[r2SCAN meta-GGA] zinc-blende InP (F-43m), As on In's site, charge +2: shortest As–P distance around As (×4) = 2.38 Å, As–P bond-stretching force constant (4 nearest P neighbours) = 4.5 eV/Å²
[scalar-relativistic ωB97M-V] two-atom system of uncharged Zr and Rh in free space, lowest electronic state found, head-on collision, by centre-of-mass energy (remark: not checked against measurements): minimum internuclear distance at a collision energy of 1000 eV = 0.675 Å, minimum internuclear distance at a collision energy of 3000 eV = 0.478 Å
[ωB97M-V//ωB97X-D3(BJ)] gaseous PtOBr, name: bromooxoplatinum (remark: a ground state's spin is unsure; spin-contaminated): Pt 5d character of the orbital vacated on vertical ionization = 38 %, Pt 6s character of the orbital vacated on vertical ionization = 30 %, O 2p character of the orbital vacated on vertical ionization = 26 %, r_rms of the orbital vacated on vertical ionisation = 1.5 Å
[HSE06 on r2SCAN geometries] amorphous mixed oxide of indium, gallium and zinc in the atomic proportions 1:3:6, O atom (bonded to 1 In and 3 Zn; 3.09 Å from the defect) at an O vacancy (charge 0; the missing O was bonded to 1 Ga and 3 Zn; nearest metals Zn at 1.4 Å, Zn at 1.6 Å, Zn at 2.0 Å, Ga at 2.5 Å and Zn at 2.9 Å) (remark: such values missed their lab check; a learned potential made the glass): nuclear quadrupole coupling constant C_Q of ¹⁷O = 2.09 MHz